substitutional Th at the Σ5(310)[001] symmetric tilt grain boundary in fcc Ir, 1 Th atom per 0.23 nm² of GB, loaded normal to the GB at 0 K, lateral dimensions fixed, 44-site bicrystal, minimum width 3.9 Å, GB spacing 14 Å, strain relative to the clean bicrystal length, tension positive by PBEsol => normal stress (at 0% strain) -12.3 GPa, normal stress (at 3% strain) 4.1 GPa, normal stress (at 6% strain) 16.4 GPa, normal stress (at 9% strain) 24.0 GPa, normal stress (at 12% strain) 25.9 GPa, normal stress (at 12.75% strain) 26.4 GPa
Bi substituting for Al at the Σ7 (321)[-111] symmetric tilt grain boundary in fcc Al, one Bi atom per 0.30 nm² of boundary, pulled along its normal at 0 K with the lateral lattice held, 52-site bicrystal 4.9 Å across at its narrowest with boundaries 14 Å apart, strain counted from the clean bicrystal's length, tension positive by r2SCAN (remark: not fully relaxed; a rearranged structure's, as it has already given way in part) => normal stress (at 21% strain) 4.1 GPa, normal stress (at 30% strain) 3.6 GPa
substitutional Ru at the Σ5(210)[001] symmetric tilt grain boundary in fcc Cu, 1 Ru atom per 0.14 nm² of GB, loaded normal to the GB at 0 K, lateral dimensions fixed, 30-site bicrystal, minimum width 3.6 Å, GB spacing 12 Å, strain relative to the clean bicrystal length, tension positive by RPBE (remark: not fully relaxed) => normal stress (at 28.5% strain) 11.6 GPa, normal stress (at 30% strain) 12.0 GPa
Σ5 (310)[001] symmetric tilt grain boundary in CsCl-type NiAl, uniaxial strain along the GB normal at 0 K with no lateral strain, 112-site bicrystal supercell, shortest dimension 5.7 Å, 13 Å between GBs, E_cut = 450 eV, zero strain at the clean bicrystal length, positive in tension by PBEsol (remark: not fully relaxed) => normal stress (at 18% strain) 14.3 GPa, normal stress (at 21% strain) 14.2 GPa, normal stress (at 30% strain) 13.9 GPa
perfect crystal of hcp Ru, uniaxial tensile strain perpendicular to (112̄2) at 0 K, no Poisson contraction or shear, minimal cell precluding slip, positive in tension by PBEsol => normal stress (at 18% strain) 50.7 GPa, normal stress (at 21% strain) 50.8 GPa, normal stress (at 21.75% strain) 50.6 GPa, normal stress (at 22.5% strain) 50.4 GPa, normal stress (at 24% strain) 49.7 GPa, normal stress (at 27% strain) 47.9 GPa
a perfect crystal of L12 Al3Sc, pulled normal to (210) at 0 K with the lateral lattice held and no shear, in its smallest cell, which allows no slip, tension positive by PBEsol => normal stress (at 33.75% strain) 16.5 GPa, normal stress (at 34.5% strain) 16.5 GPa, normal stress (at 36% strain) 16.3 GPa, normal stress (at 39% strain) 15.8 GPa, normal stress (at 42% strain) 15.3 GPa
(112̄1)[11̄00] symmetric tilt grain boundary in hcp Ti, uniaxial strain along the GB normal at 0 K with no lateral strain, 36-site bicrystal supercell, shortest dimension 5.1 Å, 13 Å between GBs, E_cut = 520 eV, zero strain at the clean bicrystal length, positive in tension by PBEsol (remark: a lower structure of the boundary may exist; the cell's two boundaries interact; not fully relaxed; a rearranged structure's, as it has already given way in part) => normal stress (at 34.5% strain) 12.8 GPa, normal stress (at 36% strain) 13.1 GPa
interstitial C at the Σ7 (321)[-111] symmetric tilt grain boundary in bcc W, 1 C atom per 0.38 nm² of GB, loaded normal to the GB at 0 K, lateral dimensions fixed, 60-site bicrystal, minimum width 5.5 Å, GB spacing 13 Å, strain relative to the clean bicrystal length, tension positive by RPBE (remark: not fully relaxed; a rearranged structure's, as it has already given way in part) => normal stress (at 17.25% strain) 18.1 GPa, normal stress (at 21% strain) 17.9 GPa